Formula; Case; Method; d(H–N) at the defect [angstrom]; d(H···N) from the defect H to the closest acceptor it faces [angstrom]; Total spin moment m_spin [μ_B]
gallium mononitride; H-In pair (H_i–In_Ga), charge +1, Cs symmetry; r2SCAN; 1.028; 2.233; 0